Relaxed structures from a DFT study of interstitial Ni at the Si core of the Frank partial of vacancy type in SiC (P63mc)

They can include metastable forms and reference structures, such as a clean host or a free molecule. Learned potentials proposed many of the starting structures, and made any amorphous part.

The defect in the dipole's cell (C360NiSi360, charge +1, net moment 1 μB), relaxed in r2SCAN:
721
Lattice="15.9459 -19.0004 0.0069 16.0182 19.0004 0.1043 0 0 12.3107" pbc="T T T"
Si 19.471 -8.436 0.048
C 14.195 -6.487 0.049
C 21.251 -8.997 0.052
Si 24.796 -8.049 0.065
C 19.479 -6.547 0.071
Si 15.98 -5.93 0.068
Si 21.231 -5.87 0.077
C 16.029 -4.059 0.104
C 21.248 -4.002 0.095
C 10.709 -3.706 0.066
Si 17.79 -3.438 0.11
Si 12.548 -3.335 0.103
Si 22.979 -3.328 0.072
C 17.871 -1.565 0.15
Si 21.347 -0.915 0.148
C 8.989 2.864 0.119
Si 21.248 3.992 0.142
C 10.689 5.603 0.116
Si 7.117 5.744 0.066
C 16.011 5.929 0.122
C 21.277 5.851 0.101
Si 12.458 6.371 0.119
Si 17.77 6.571 0.113
C 7.126 7.653 0.065
C 12.468 8.251 0.097
C 17.769 8.463 0.089
Si 10.659 8.675 0.088
Si 15.993 9.076 0.09
C 10.662 10.56 0.069
C 12.692 -1.51 0.186
Si 10.98 -0.87 0.235
Si 16.129 -0.935 0.16
C 16.126 0.93 0.192
Si 14.389 1.55 0.207
Si 19.539 1.552 0.218
C 14.295 3.41 0.162
C 19.494 3.421 0.152
Si 10.734 3.744 0.154
Si 16.032 4.056 0.152
C 11.044 0.919 0.294
C 21.282 0.914 0.296
Si 9.224 1.024 0.398
Si 6.357 0.232 1.222
C 4.493 -0.356 1.343
C 25.268 0.452 1.33
C 7.998 -3.315 1.405
C 2.629 -2.9 1.444
Si 4.459 -2.304 1.417
Si 0.796 0.326 1.425
C 16.784 -16.751 1.467
C 18.618 -14.199 1.518
C 13.233 -14.035 1.498
Si 15.033 -13.485 1.511
Si 20.407 -13.518 1.547
C 15.041 -11.568 1.541
C 9.73 -11.095 1.516
Si 13.286 -10.819 1.534
C 7.945 -8.383 1.498
Si 11.513 -8.144 1.536
C 6.165 -5.672 1.474
Si 7.97 -5.221 1.46
Si 24.236 -1.109 1.543
C 30.9 -0.304 1.539
Si 27.197 0.54 1.484
C 6.349 2.286 1.478
Si 2.667 2.88 1.468
C 20.401 -11.588 1.574
Si 18.607 -10.996 1.561
C 18.597 -9.096 1.581
C 13.265 -8.928 1.553
C 23.924 -8.749 1.602
Si 16.828 -8.457 1.576
Si 22.116 -8.31 1.597
C 16.843 -6.567 1.603
C 22.116 -6.439 1.611
C 11.519 -6.263 1.555
Si 18.607 -5.938 1.614
Si 13.338 -5.83 1.59
Si 23.862 -5.719 1.606
C 18.644 -4.065 1.642
C 13.397 -3.982 1.637
C 23.841 -3.896 1.602
Si 15.18 -3.417 1.649
Si 20.39 -3.407 1.644
Si 9.817 -3.009 1.608
Si 25.494 -2.987 1.608
C 29.11 -2.932 1.566
C 27.367 2.526 1.56
Si 29.191 3.033 1.574
Si 8.039 3.306 1.632
Si 23.877 3.799 1.567
C 8.029 5.217 1.618
C 23.933 5.645 1.58
Si 25.753 6.01 1.599
Si 9.777 6.094 1.647
Si 20.414 6.511 1.638
C 9.796 7.979 1.629
Si 7.981 8.37 1.607
C 15.124 8.421 1.634
C 20.418 8.392 1.618
Si 23.994 8.728 1.605
Si 13.33 8.935 1.632
Si 18.656 9.078 1.623
C 13.321 10.836 1.61
C 18.642 10.977 1.605
Si 11.513 11.287 1.607
Si 22.202 11.419 1.6
Si 16.86 11.632 1.604
C 11.5 13.205 1.599
C 16.842 13.555 1.584
Si 13.221 14.084 1.585
Si 18.641 14.174 1.576
Si 14.977 16.756 1.556
C 15.277 -1.554 1.697
C 20.491 -1.546 1.681
Si 13.549 -0.915 1.723
Si 18.728 -0.937 1.692
C 18.699 0.927 1.747
Si 16.959 1.562 1.729
C 11.68 3.321 1.705
C 16.897 3.438 1.693
C 22.093 3.359 1.683
Si 13.411 3.988 1.696
Si 18.641 4.057 1.687
C 13.372 5.84 1.662
C 18.641 5.932 1.655
Si 15.126 6.534 1.657
C 9.95 -1.178 1.803
C 13.569 0.927 1.756
Si 11.829 1.506 1.807
Si 22.167 1.515 1.876
C 8.765 -0.068 2.046
C 7.282 -0.558 2.61
Si 24.48 1.278 2.814
Si 7.181 -2.508 2.899
Si 3.569 0.307 2.916
C 14.041 -16.69 3.003
Si 15.876 -16.095 3.012
C 15.913 -14.171 3.045
Si 12.382 -13.292 3.042
Si 8.846 -7.845 3.037
C 8.832 -5.947 3.017
Si 5.314 -4.945 3.006
C 5.346 -3.001 2.966
C 1.72 -0.323 2.953
C 28.061 -0.268 3.04
C 3.587 2.238 2.998
Si 5.406 2.908 3.026
Si 17.714 -13.555 3.061
C 17.716 -11.636 3.092
C 12.383 -11.381 3.068
Si 15.942 -10.968 3.086
Si 21.263 -10.887 3.122
Si 10.637 -10.564 3.057
C 15.935 -9.073 3.108
C 21.251 -8.997 3.13
C 10.6 -8.674 3.068
Si 14.177 -8.364 3.099
Si 19.471 -8.436 3.126
Si 24.798 -8.046 3.143
C 14.195 -6.487 3.127
C 19.48 -6.547 3.149
C 24.8 -6.173 3.142
Si 15.98 -5.929 3.145
Si 10.66 -5.569 3.093
Si 26.522 -5.276 3.141
C 10.709 -3.706 3.144
Si 22.986 -3.32 3.139
C 26.495 -3.343 3.135
Si 28.16 -2.333 3.102
C 23.155 -1.423 3.106
Si 29.966 0.36 3.073
C 24.699 3.093 3.083
Si 26.544 3.332 3.108
C 5.383 4.872 3.079
C 26.601 5.251 3.132
Si 7.117 5.744 3.144
Si 23.073 6.333 3.132
C 7.126 7.653 3.143
C 23.077 8.207 3.141
C 10.663 10.559 3.146
C 21.304 10.849 3.141
C 15.975 10.981 3.147
Si 14.176 11.549 3.144
Si 19.539 11.588 3.14
C 14.148 13.494 3.126
C 19.529 13.508 3.119
Si 15.931 14.188 3.119
C 15.903 16.118 3.097
Si 17.73 16.752 3.084
Si 21.232 -5.869 3.153
C 16.03 -4.059 3.182
C 21.251 -4.001 3.172
Si 17.791 -3.438 3.187
Si 12.548 -3.335 3.18
C 17.873 -1.565 3.226
Si 16.131 -0.935 3.237
Si 21.357 -0.914 3.226
C 8.989 2.864 3.197
C 14.295 3.409 3.239
C 19.493 3.422 3.23
Si 10.734 3.744 3.231
Si 21.247 3.994 3.218
Si 16.032 4.056 3.229
C 10.689 5.603 3.194
C 16.011 5.929 3.199
C 21.276 5.853 3.178
Si 12.458 6.371 3.196
Si 17.77 6.572 3.19
C 12.468 8.251 3.175
C 17.769 8.464 3.166
Si 10.66 8.675 3.166
Si 21.321 8.959 3.152
Si 15.992 9.077 3.168
C 12.691 -1.51 3.263
Si 10.98 -0.87 3.312
C 16.127 0.93 3.269
Si 14.39 1.55 3.284
Si 19.539 1.553 3.296
C 11.044 0.919 3.371
C 21.279 0.916 3.375
Si 9.223 1.024 3.476
Si 6.357 0.232 4.299
C 4.493 -0.356 4.421
C 25.257 0.462 4.406
C 16.783 -16.752 4.545
Si 7.97 -5.221 4.538
C 7.998 -3.315 4.482
C 2.628 -2.9 4.521
Si 4.459 -2.304 4.494
Si 0.792 0.326 4.501
Si 27.185 0.537 4.549
Si 2.666 2.879 4.545
C 18.617 -14.2 4.596
C 13.232 -14.035 4.575
Si 15.032 -13.485 4.588
Si 20.406 -13.518 4.625
C 15.041 -11.568 4.618
C 9.73 -11.093 4.592
Si 18.607 -10.996 4.638
Si 13.286 -10.819 4.612
C 13.265 -8.928 4.63
C 7.944 -8.383 4.576
Si 11.513 -8.144 4.614
C 11.519 -6.263 4.632
C 6.165 -5.672 4.552
C 29.109 -2.931 4.647
Si 24.229 -1.102 4.611
C 30.893 -0.304 4.615
C 6.349 2.286 4.556
C 27.364 2.525 4.635
Si 29.188 3.031 4.649
Si 23.874 3.808 4.643
Si 14.974 16.757 4.632
C 20.4 -11.588 4.651
C 18.597 -9.096 4.658
C 23.924 -8.749 4.68
Si 16.828 -8.456 4.654
Si 22.117 -8.309 4.674
C 16.843 -6.567 4.681
C 22.117 -6.438 4.689
Si 18.607 -5.938 4.691
Si 13.338 -5.83 4.668
Si 23.863 -5.715 4.68
C 18.645 -4.064 4.719
C 13.397 -3.982 4.715
C 23.843 -3.892 4.677
Si 15.18 -3.417 4.726
Si 20.392 -3.406 4.719
Si 9.817 -3.009 4.686
Si 25.495 -2.977 4.67
Si 8.039 3.306 4.71
C 8.029 5.217 4.696
C 23.932 5.652 4.658
C 13.372 5.84 4.74
C 18.641 5.932 4.732
Si 25.753 6.012 4.674
Si 9.777 6.094 4.724
Si 15.126 6.535 4.734
Si 20.414 6.512 4.716
C 9.796 7.979 4.707
Si 7.981 8.37 4.684
C 15.124 8.422 4.711
C 20.418 8.393 4.696
Si 23.994 8.729 4.682
Si 13.33 8.937 4.708
Si 18.656 9.078 4.701
C 13.319 10.839 4.686
C 18.642 10.977 4.683
Si 11.512 11.292 4.682
Si 22.202 11.419 4.677
Si 16.86 11.633 4.681
C 11.497 13.211 4.672
C 16.842 13.556 4.661
Si 13.219 14.086 4.66
Si 18.64 14.175 4.653
C 15.276 -1.553 4.773
C 20.491 -1.545 4.757
Si 13.549 -0.915 4.8
Si 18.729 -0.937 4.768
C 13.569 0.927 4.833
C 18.697 0.927 4.825
Si 16.958 1.563 4.807
C 11.68 3.321 4.782
C 16.896 3.439 4.771
C 22.091 3.363 4.761
Si 13.411 3.988 4.773
Si 18.64 4.057 4.764
C 9.95 -1.178 4.88
Si 11.829 1.506 4.885
Si 22.163 1.52 4.952
C 8.765 -0.068 5.123
C 7.282 -0.558 5.688
Si 24.469 1.288 5.88
C 5.346 -3.001 6.044
Si 7.181 -2.508 5.977
C 1.718 -0.324 6.03
Si 3.569 0.307 5.993
C 14.04 -16.689 6.08
Si 15.876 -16.095 6.089
C 15.913 -14.171 6.123
Si 17.713 -13.555 6.138
Si 12.382 -13.291 6.118
C 12.383 -11.38 6.146
Si 10.637 -10.564 6.135
C 10.6 -8.674 6.146
Si 8.846 -7.845 6.115
C 8.832 -5.947 6.094
Si 5.314 -4.945 6.083
C 28.057 -0.263 6.116
Si 29.964 0.361 6.148
C 3.587 2.238 6.075
Si 5.405 2.908 6.103
C 17.716 -11.636 6.17
Si 15.942 -10.968 6.163
Si 21.263 -10.887 6.199
C 15.935 -9.073 6.185
C 21.251 -8.997 6.207
Si 14.177 -8.364 6.177
Si 19.471 -8.436 6.204
Si 24.797 -8.045 6.22
C 14.195 -6.487 6.204
C 19.48 -6.547 6.227
C 24.799 -6.17 6.219
Si 15.98 -5.929 6.223
Si 21.232 -5.868 6.229
Si 10.66 -5.569 6.171
Si 26.52 -5.275 6.213
C 21.251 -4 6.25
C 10.709 -3.706 6.221
Si 22.984 -3.317 6.21
C 26.493 -3.336 6.208
Si 28.158 -2.327 6.178
C 23.155 -1.422 6.185
C 24.696 3.101 6.159
Si 26.54 3.342 6.177
C 5.383 4.872 6.157
C 26.6 5.256 6.207
Si 7.117 5.745 6.221
Si 23.073 6.336 6.21
C 7.126 7.653 6.22
C 23.077 8.208 6.219
C 17.769 8.464 6.244
Si 10.659 8.676 6.242
Si 21.321 8.96 6.23
Si 15.992 9.076 6.245
C 10.662 10.561 6.222
C 21.304 10.849 6.219
C 15.975 10.98 6.224
Si 14.177 11.547 6.219
Si 19.539 11.588 6.217
C 14.149 13.49 6.2
C 19.528 13.508 6.196
Si 15.932 14.186 6.196
C 15.905 16.117 6.173
Si 17.732 16.752 6.16
C 16.029 -4.059 6.259
Si 17.79 -3.438 6.264
Si 12.548 -3.335 6.258
C 17.869 -1.565 6.3
C 12.692 -1.51 6.341
Si 16.129 -0.935 6.313
Si 21.352 -0.913 6.302
C 16.126 0.93 6.346
C 8.989 2.864 6.274
C 14.295 3.41 6.317
C 19.492 3.423 6.308
Si 10.735 3.744 6.309
Si 21.245 3.996 6.295
Si 16.032 4.057 6.306
C 10.689 5.603 6.271
C 16.011 5.93 6.277
C 21.275 5.855 6.257
Si 12.458 6.372 6.274
Si 17.77 6.572 6.268
C 12.468 8.251 6.252
Si 10.98 -0.87 6.39
C 11.044 0.919 6.449
Si 14.389 1.55 6.362
Si 19.535 1.553 6.373
C 21.275 0.916 6.452
Si 9.224 1.024 6.553
Si 6.357 0.232 7.377
C 4.493 -0.356 7.498
C 25.247 0.473 7.474
C 16.782 -16.751 7.622
C 6.165 -5.672 7.63
Si 7.97 -5.221 7.615
C 7.998 -3.315 7.56
C 2.629 -2.901 7.598
Si 4.459 -2.304 7.571
Si 0.794 0.327 7.578
Si 27.184 0.577 7.606
C 6.349 2.286 7.633
Si 2.667 2.879 7.622
C 18.617 -14.199 7.674
C 13.233 -14.033 7.653
Si 15.033 -13.484 7.666
Si 20.407 -13.518 7.702
C 15.041 -11.568 7.696
C 20.4 -11.588 7.729
C 9.73 -11.094 7.671
Si 18.607 -10.996 7.716
Si 13.286 -10.818 7.689
C 18.597 -9.096 7.736
C 13.265 -8.928 7.708
Si 16.828 -8.457 7.731
C 7.944 -8.383 7.654
Si 11.513 -8.144 7.692
C 11.519 -6.263 7.71
Si 13.338 -5.83 7.745
Si 25.493 -2.992 7.737
C 29.121 -2.942 7.713
Si 24.215 -1.093 7.693
C 30.891 -0.306 7.691
C 27.361 2.542 7.706
Si 29.189 3.036 7.725
Si 23.873 3.81 7.719
C 23.932 5.652 7.737
C 11.495 13.211 7.748
C 16.842 13.555 7.738
Si 13.224 14.072 7.735
Si 18.641 14.174 7.73
Si 14.985 16.756 7.708
C 23.923 -8.748 7.757
Si 22.116 -8.308 7.751
C 16.842 -6.567 7.758
C 22.117 -6.437 7.766
Si 18.606 -5.939 7.768
Si 23.862 -5.715 7.756
C 18.642 -4.065 7.797
C 13.397 -3.982 7.792
C 23.84 -3.886 7.756
Si 15.18 -3.417 7.804
Si 20.387 -3.407 7.794
Si 9.817 -3.009 7.764
C 20.477 -1.545 7.829
Si 18.719 -0.936 7.843
Si 8.039 3.306 7.787
C 16.896 3.439 7.849
C 22.09 3.364 7.838
Si 18.64 4.058 7.842
C 8.029 5.218 7.773
C 13.372 5.84 7.817
C 18.641 5.933 7.81
Si 25.753 6.011 7.751
Si 9.777 6.094 7.802
Si 15.126 6.535 7.812
Si 20.414 6.512 7.794
C 9.796 7.979 7.784
Si 7.981 8.37 7.761
C 15.124 8.422 7.789
C 20.418 8.393 7.774
Si 23.994 8.729 7.76
Si 13.33 8.936 7.786
Si 18.656 9.078 7.778
C 13.319 10.839 7.763
C 18.642 10.977 7.76
Si 11.511 11.288 7.757
Si 22.202 11.419 7.755
Si 16.86 11.632 7.758
C 15.277 -1.553 7.851
Si 13.549 -0.915 7.878
C 13.569 0.927 7.911
C 18.694 0.928 7.902
Si 16.956 1.563 7.884
C 11.68 3.321 7.86
Si 13.411 3.989 7.851
C 9.95 -1.178 7.958
Si 11.829 1.506 7.963
Si 22.152 1.522 8.026
C 8.765 -0.068 8.201
C 7.282 -0.558 8.765
Si 24.45 1.296 8.942
C 5.346 -3.001 9.121
Si 7.181 -2.508 9.054
C 1.719 -0.324 9.107
Si 3.569 0.307 9.07
C 14.039 -16.689 9.157
Si 15.878 -16.094 9.166
C 15.913 -14.171 9.2
Si 17.714 -13.555 9.216
Si 12.383 -13.291 9.196
C 17.716 -11.636 9.248
C 12.383 -11.381 9.224
Si 15.942 -10.967 9.241
Si 10.637 -10.564 9.213
C 10.6 -8.674 9.224
Si 8.846 -7.845 9.193
C 8.832 -5.947 9.172
Si 10.66 -5.569 9.249
Si 5.314 -4.945 9.161
C 28.051 -0.193 9.185
Si 29.974 0.362 9.227
C 3.587 2.238 9.153
Si 5.406 2.908 9.181
C 24.697 3.098 9.238
C 5.383 4.872 9.234
Si 17.734 16.752 9.239
Si 21.263 -10.887 9.277
C 15.935 -9.073 9.263
C 21.251 -8.996 9.285
Si 14.177 -8.364 9.255
Si 19.471 -8.436 9.281
Si 24.795 -8.05 9.298
C 14.195 -6.487 9.282
C 19.479 -6.547 9.304
C 24.795 -6.173 9.297
Si 15.979 -5.929 9.3
Si 21.23 -5.87 9.307
Si 26.518 -5.308 9.296
C 16.029 -4.059 9.337
C 21.246 -4.002 9.327
C 10.709 -3.706 9.299
Si 17.79 -3.438 9.342
C 26.498 -3.368 9.283
Si 12.548 -3.335 9.336
Si 22.973 -3.318 9.285
Si 28.221 -2.416 9.267
C 23.11 -1.423 9.25
Si 26.54 3.339 9.257
C 26.601 5.253 9.287
C 10.689 5.603 9.349
Si 7.117 5.744 9.299
C 21.276 5.853 9.336
Si 23.073 6.334 9.29
Si 17.77 6.572 9.346
C 7.126 7.653 9.298
C 23.077 8.207 9.298
C 12.468 8.252 9.33
C 17.769 8.464 9.322
Si 10.659 8.675 9.32
Si 21.321 8.959 9.308
Si 15.993 9.076 9.323
C 10.661 10.561 9.3
C 21.304 10.849 9.297
C 15.975 10.98 9.302
Si 14.177 11.544 9.298
Si 19.539 11.588 9.295
C 14.149 13.489 9.28
C 19.528 13.508 9.274
Si 15.933 14.185 9.274
C 15.906 16.117 9.251
C 17.871 -1.565 9.381
C 12.692 -1.51 9.419
Si 16.129 -0.935 9.393
Si 21.321 -0.912 9.373
C 16.126 0.93 9.425
Si 14.389 1.55 9.44
C 8.989 2.864 9.352
C 14.295 3.41 9.395
C 19.492 3.424 9.386
Si 10.734 3.744 9.387
Si 21.246 3.994 9.374
Si 16.032 4.057 9.384
C 16.011 5.93 9.355
Si 12.458 6.372 9.352
Si 10.98 -0.87 9.468
C 11.044 0.919 9.527
C 21.268 0.917 9.528
Si 19.531 1.555 9.451
Si 9.224 1.024 9.631
Ni 26.233 -1.291 9.704
Si 6.357 0.232 10.454
C 25.247 0.429 10.519
C 7.998 -3.315 10.638
Si 4.459 -2.304 10.649
C 4.493 -0.356 10.576
C 16.783 -16.751 10.7
C 13.234 -14.032 10.731
Si 15.034 -13.483 10.744
C 9.73 -11.096 10.748
C 7.945 -8.384 10.732
C 6.165 -5.672 10.708
Si 7.97 -5.221 10.693
C 2.629 -2.9 10.676
Si 0.796 0.327 10.656
Si 27.249 0.596 10.748
C 6.349 2.286 10.711
Si 2.667 2.879 10.7
C 18.618 -14.199 10.751
Si 20.407 -13.518 10.78
C 15.041 -11.567 10.774
C 20.401 -11.588 10.806
Si 18.607 -10.996 10.794
Si 13.286 -10.819 10.767
C 18.597 -9.096 10.813
C 13.265 -8.928 10.786
C 23.923 -8.749 10.835
Si 16.828 -8.457 10.809
Si 22.116 -8.309 10.829
Si 11.513 -8.144 10.769
C 16.842 -6.567 10.836
C 22.116 -6.436 10.844
C 11.519 -6.263 10.788
Si 18.606 -5.939 10.846
Si 13.338 -5.83 10.823
Si 23.861 -5.72 10.837
C 23.833 -3.882 10.833
Si 9.817 -3.009 10.841
C 29.131 -2.953 10.815
Si 24.126 -1.088 10.754
C 30.893 -0.307 10.77
C 27.365 2.546 10.799
Si 29.197 3.04 10.808
Si 23.877 3.802 10.801
C 23.933 5.646 10.816
Si 25.753 6.009 10.831
Si 7.981 8.369 10.839
Si 23.994 8.728 10.838
C 13.32 10.838 10.843
C 18.642 10.977 10.838
Si 11.512 11.285 10.839
Si 22.202 11.419 10.833
Si 16.86 11.631 10.837
C 11.497 13.207 10.829
C 16.842 13.555 10.816
Si 13.228 14.067 10.822
Si 18.641 14.174 10.808
Si 14.99 16.753 10.792
C 18.643 -4.065 10.875
C 13.397 -3.982 10.87
Si 15.18 -3.417 10.882
Si 20.388 -3.407 10.875
Si 25.502 -3.061 10.871
C 15.277 -1.553 10.93
C 20.483 -1.545 10.915
Si 18.722 -0.937 10.926
Si 8.039 3.306 10.865
C 11.68 3.321 10.938
C 16.896 3.439 10.927
C 22.094 3.356 10.916
Si 13.411 3.988 10.929
Si 18.64 4.057 10.921
C 8.029 5.218 10.851
C 13.372 5.84 10.895
C 18.641 5.932 10.888
Si 9.777 6.094 10.88
Si 15.126 6.534 10.89
Si 20.414 6.511 10.873
C 9.796 7.979 10.862
C 15.124 8.421 10.867
C 20.418 8.392 10.852
Si 13.33 8.935 10.864
Si 18.656 9.078 10.856
C 9.95 -1.178 11.036
Si 13.549 -0.915 10.956
C 13.569 0.927 10.989
C 18.695 0.928 10.982
Si 11.829 1.506 11.04
Si 16.956 1.563 10.963
Si 22.161 1.513 11.102
C 8.765 -0.068 11.279
C 7.282 -0.558 11.843
Si 7.181 -2.508 12.132
Si 3.569 0.307 12.148
Si 24.486 1.256 12.055
C 14.045 -16.685 12.236
Si 15.879 -16.092 12.245
C 8.832 -5.947 12.25
Si 5.314 -4.945 12.239
C 5.346 -3.001 12.199
C 1.719 -0.323 12.185
C 3.587 2.238 12.231
C 15.915 -14.169 12.278
Si 17.715 -13.554 12.294
Si 12.382 -13.292 12.276
C 17.717 -11.636 12.325
C 12.382 -11.381 12.301
Si 15.942 -10.967 12.319
Si 10.636 -10.564 12.291
C 15.935 -9.073 12.341
C 10.6 -8.675 12.302
Si 14.177 -8.364 12.332
Si 8.846 -7.845 12.271
Si 10.661 -5.569 12.326
Si 28.163 -2.331 12.334
C 23.157 -1.434 12.346
C 28.085 -0.248 12.283
Si 29.979 0.366 12.313
Si 5.406 2.908 12.259
C 24.702 3.077 12.311
Si 26.544 3.339 12.349
C 5.383 4.872 12.312
C 15.908 16.117 12.333
Si 17.734 16.752 12.318
Si 21.263 -10.887 12.354
C 24.798 -6.173 12.374
Si 26.525 -5.296 12.383
C 26.496 -3.357 12.385
C 26.6 5.252 12.367
Si 23.074 6.333 12.367
C 23.077 8.206 12.375
Si 21.321 8.959 12.386
C 21.304 10.849 12.374
C 15.976 10.979 12.38
Si 14.178 11.544 12.379
Si 19.539 11.588 12.373
C 14.151 13.486 12.362
C 19.529 13.508 12.352
Si 15.934 14.185 12.353
